oxygen vacancy (V_O) close to the interface between amorphous SiO₂ and amorphous InGaZnO₄, depth in a-SiO₂ = 1.6 Å, relative to interface 1
functional: TASK
remark: one site in one model; a metastable level in HSE06; a nearby site is lower; a lower state of another sort isn't counted; the same calculation in HSE06 missed its lab check
defect level (+1/0) above E_V of a-InGaZnO₄: 0.55 eV